Simulation summary

r2SCAN+rVV10 gives the etch step (*N)2(*NH)Ge(NH2) + HF(g) → (*N)2(*NH)GeF + NH3(g) (HF replacing NH2; Ge in place of the reacting Si atom) on β-Si3N4(0001) (NH2: 6.0 nm⁻², NH: 6.0 nm⁻²) (periodic slab with a lateral area of 1.50 nm²) (remark: not checked against measurements) an E_ads = E(surface + reactant) − E(surface) − E(reactant) of -0.81 eV, a relative energy of the separated products (separated reactants = 0) of -0.65 eV, an E(adsorbed products) − E(separated reactants) of -0.99 eV and a desorption energy E_des of the volatile product of 0.33 eV.

r2SCAN ΔSCF on r2SCAN+rVV10 geometries gives a Cl atom (bonded to Al; accepting an H bond from N) of intact adsorbed AlMe2Cl on AlN(0001) with 75% NH2 and 25% NH3 on the top-layer Al sites (surface coverage 1.00 nm⁻²) (remark: not checked against measurements; the slab has an unscreened polarization field) a core-level Cl 2p3/2 binding-energy shift (relative to Cl bonded to Al in gaseous AlMe2Cl) of -2.90 eV, an initial-state part of the Cl 2p3/2 shift (relative to Cl bonded to Al in gaseous AlMe2Cl) of -1.75 eV and a final-state (screening) part of the Cl 2p3/2 shift (relative to Cl bonded to Al in gaseous AlMe2Cl) of -1.15 eV.